DFT results

[DFT (PBE)] TiNbO4 (I-4m2): density of states N(E) averaged over approximately E_F ± 0.2 eV = 0.581 states/eV per atom, spin polarization around the Fermi energy = 73.27 %, largest atomic spin magnetic moment = 0.411 μ_B
[HSE06@PBE] rock-salt CaO (Fm-3m), (110) surface, 3.4 Å film: calculated direct band gap = 3.720 eV; vs lab value: bulk CaO (NaCl type, Fm-3m): smallest direct gap = 6.88 eV (single crystal, 2 K, direct gap at X point)
[PW91] Hg3Zn2SeTe4 (Cm), neutral Te monovacancy (VTe) (site 4 of 4), 30-atom cell, from the pure elements (remark: doubtful: it includes the strain energy of another functional's geometry): E_f = 1.57 eV
[PBE0@PBE] cubic rubidium magnesium hydride: calculated largest E_g near the Fermi energy = 3.984 eV, calculated electronic gap between occupied and empty levels = 3.984 eV
[rev-vdW-DF2] β-NaFeO2-type lithium indium diselenide, (010) slab, 4.2 Å film (remark: doubtful: it includes the strain energy of another functional's geometry): specific surface energy = 0.45 J m⁻²
[HSE06@PBE] InAlPAs (R3m), (11-20) slab, 8.2 Å film: E_vac − E_CBM = 3.68 eV
[HSE06@PBE] zincblende aluminum nitride, (110) slab, 7.8 Å film: E_vac − E_VBM = 6.36 eV; vs lab value: AlN (P63mc): ionisation energy = 9.5 eV (air-exposed epitaxial film, unchanged after sputter and anneal, synchrotron ARUPS)
[DFT (PBEsol)] luzonite AlGa3As4 (P-43m): S-wave velocity of the polycrystalline material = 2.918 km s⁻¹, θ_D^el = 339.5 K
[DFT (PBEsol)] Al3PAs2 (I-4m2), (100) slab, 9.9 Å film: specific surface energy = 0.87 J m⁻²
[DFT-LDA] Ga3P2As (Cm), (010) slab, 17.5 Å film: E_vac − E_VBM = 5.32 eV
[rVV10] SnGe7SSe7 (Pm), neutral Se vacancy (site 4 of 7), 32-atom cell: calculated largest E_g near the Fermi energy = 0.565 eV, calculated electronic gap between occupied and empty levels = 0.565 eV
[DFT-LDA] WSiGe (Cmmm), (010) slab, 4.0 Å film: density of states N(E) averaged over approximately E_F ± 0.2 eV = 1.005 states/eV per atom